ferroelectric LiTaO3 (space group R3c), Al on Ta's site by DD-RSH-CAM (remark: this charge state isn't settled) → distance between Al and its nearest neighbor O in the +1 charge state 1.75 Å, Al displacement from the ideal lattice site, charge state +1 0.52 Å, distance between Al and its nearest neighbor O in the -2 charge state 1.89 Å, Al displacement from the ideal lattice site, charge state -2 0.03 Å
ceria (CeO₂), Al-on-Ce substitution (Al_Ce) by HSE → distance between Al and its nearest neighbor O in the -1 charge state 1.81 Å, Al displacement from the ideal lattice site, charge state -1 0.83 Å
rutile SnO₂ (space group P4₂/mnm, no. 136), Al interstitial (Alᵢ) by DD-RSH-CAM → distance between Al and its nearest neighbor O in the +3 charge state 1.77 Å
rutile GeO₂, Al interstitial (Alᵢ) by HSE (remark: this charge state isn't settled) → distance between Al and its nearest neighbor O in the +3 charge state 1.75 Å
α-quartz SiO2 (space group P3221), interstitial Al by r²SCAN → distance between Al and its nearest neighbor O in the +3 charge state 1.80 Å, distance between Al and its nearest neighbor O in the +1 charge state 1.68 Å, distance between Al and its nearest neighbor O in the -1 charge state 1.72 Å
Dy2O3 (space group Ia-3), interstitial Al by DD-RSH-CAM → distance between Al and its nearest neighbor O in the +3 charge state 1.73 Å, distance between Al and its nearest neighbor O in the +2 charge state 1.71 Å, distance between Al and its nearest neighbor O in the +1 charge state 1.81 Å, distance between Al and its nearest neighbor O in the 0 charge state 1.83 Å, distance between Al and its nearest neighbor O in the -1 charge state 1.78 Å
monoclinic ZrO₂, Al-on-Zr substitution (Al_Zr) by r²SCAN → distance between Al and its nearest neighbor O in the +1 charge state 1.83 Å, Al displacement from the ideal lattice site, charge state +1 0.45 Å
ZnInGaO4 (space group R3m), Al on Zn's site by DD-RSH-CAM → distance between Al and its nearest neighbor O in the +1 charge state 1.80 Å, Al displacement from the ideal lattice site, charge state +1 0.04 Å
anatase TiO2 (space group I41/amd), Al on Ti's site by r²SCAN (remark: this charge state isn't settled) → distance between Al and its nearest neighbor O in the +3 charge state 1.72 Å, Al displacement from the ideal lattice site, charge state +3 0.49 Å, distance between Al and its nearest neighbor O in the +2 charge state 1.75 Å, Al displacement from the ideal lattice site, charge state +2 0.52 Å
HfZrO₄ (space group Cmmm, no. 65), Al-on-Hf substitution (Al_Hf) by DD-RSH-CAM (remark: this charge state isn't settled) → distance between Al and its nearest neighbor O in the -1 charge state 1.99 Å, Al displacement from the ideal lattice site, charge state -1 0.01 Å
monoclinic HfO₂ (space group P2₁/c, no. 14), Al interstitial (Alᵢ) by HSE (remark: this charge state isn't settled) → distance between Al and its nearest neighbor O in the +3 charge state 1.78 Å, distance between Al and its nearest neighbor O in the +1 charge state 1.77 Å, distance between Al and its nearest neighbor O in the -1 charge state 1.97 Å